Hf4ZrW3C8 [Cm], -1.2% biaxial strain in the (001) plane by SevenNet-0 (machine-learned potential) -> E_strain 3.325 meV/atom, ⟨σ∥⟩ (tension positive) -3.828 GPa
CdS2Zn [P-4m2], +2.25% (001) biaxial strain, out-of-plane dimension fixed by Stillinger-Weber (force field) -> E_strain 11.74 meV/atom, ⟨σ∥⟩ (tension positive) 3.589 GPa
AlAs2Ga [Cm], -1.6% strain applied along the [100] axis by GFN1-xTB (tight binding) -> E_strain 1.702 meV/atom, uniaxial stress (+ tensile, − compressive) -1.496 GPa
BaGa2As2 [P21/c], +2.4% biaxial strain in the (001) plane, other dimensions held by PBE -> E_strain 7.246 meV/atom, ⟨σ∥⟩ (tension positive) 1.762 GPa
MgNSbSi [P3m1], ε = +2% along [0001], all other strain components zero by revPBE -> E_strain 2.330 meV/atom, uniaxial stress (+ tensile, − compressive) 1.707 GPa
4H-Si, +2% (11-20) biaxial strain by PBEsol -> E_strain 10.17 meV/atom, ⟨σ∥⟩ (tension positive) 3.982 GPa
N2VZr [P-3m1], -1.5% (0001) biaxial strain by SevenNet-l3i5 (machine-learned potential) -> E_strain 6.654 meV/atom, ⟨σ∥⟩ (tension positive) -6.761 GPa
β-quartz O2Si, -0.5% strain applied along the [0001] axis by non-SCC DFTB (tight binding) -> E_strain 0.098 meV/atom, uniaxial stress (+ tensile, − compressive) -0.478 GPa
S2Ti [P6_3/mmc], -1.5% strain applied along the [0001] axis by r2SCAN+rVV10 -> E_strain 0.716 meV/atom, uniaxial stress (+ tensile, − compressive) -0.367 GPa
AgInCl4 [C2/m], -1.5% biaxial strain in the (100) plane by PET-OMAD-S+D3(BJ) (machine-learned potential) -> E_strain 2.071 meV/atom, ⟨σ∥⟩ (tension positive) -0.974 GPa
Br2Pb [Cmce], -1% (001) biaxial strain by LDA -> E_strain 0.693 meV/atom, ⟨σ∥⟩ (tension positive) -0.340 GPa
Ru3Rh2Al5 [P4/mmm], +2% biaxial strain in the (100) plane by PBEsol -> E_strain 12.10 meV/atom, ⟨σ∥⟩ (tension positive) 7.217 GPa
MoS7SeW3 [P3m1], +2% (0001) biaxial strain, out-of-plane dimension fixed by MACE-MPA-0+D3(BJ) (machine-learned potential) -> E_strain 13.39 meV/atom, ⟨σ∥⟩ (tension positive) 5.620 GPa
Bi4Se3Te3 [Pm], +1% (001) biaxial strain by SevenNet-0+D3(BJ) (machine-learned potential) -> E_strain 0.809 meV/atom, ⟨σ∥⟩ (tension positive) 0.429 GPa
MoO6W [P4cc], +1% (001) biaxial strain by SevenNet-0 (machine-learned potential) (remark: doubtful) -> E_strain 0.802 meV/atom, ⟨σ∥⟩ (tension positive) 1.542 GPa
Al8BC5 [R-3m], -0.8% uniaxial strain along [0001] by PET-OMat-S (machine-learned potential) -> E_strain 0.735 meV/atom, uniaxial stress (+ tensile, − compressive) -2.449 GPa
MgCd3Zn2O6 [P3m1], +3.38% shear strain between [11-20] and [1-100] by MACE-MPA-0+D3(BJ) (machine-learned potential) -> E_strain 1.351 meV/atom, shearing stress (τ) 0.905 GPa
MoS7TeW3, two-dimensional (2D) nanosheet, in-plane strain: -2.4%, biaxial by GFN1-xTB (tight binding) -> E_strain 13.65 meV/atom, average in-plane stress σ2D (+ tensile, − compressive) -3.182 N/m
CdSeTeZn [P3m1], -4.5% strain applied along the [1-100] axis by Stillinger-Weber (force field) -> E_strain 12.62 meV/atom, uniaxial stress (+ tensile, − compressive) -3.272 GPa
RbS2Y [R-3m], +1% (11-20) biaxial strain by PBE -> E_strain 1.422 meV/atom, ⟨σ∥⟩ (tension positive) 0.872 GPa
Pt8GeSi7 [Pm], -1% uniaxial strain along [001] by SevenNet-l3i5 (machine-learned potential) -> E_strain 0.546 meV/atom, uniaxial stress (+ tensile, − compressive) -1.113 GPa
ScTaO4 [Cmc21], +2.4% uniaxial strain along [100] by PBE -> E_strain 3.767 meV/atom, uniaxial stress (+ tensile, − compressive) 4.212 GPa
hexagonal-diamond Ge [P6_3/mmc], +3.6% [11-20]/[0001] shear strain by AM05 -> E_strain 3.522 meV/atom, shearing stress (τ) 1.317 GPa
GeO8Si2Sn [Pm], +2% (010) biaxial strain, out-of-plane dimension fixed by LDA -> E_strain 11.50 meV/atom, ⟨σ∥⟩ (tension positive) 9.665 GPa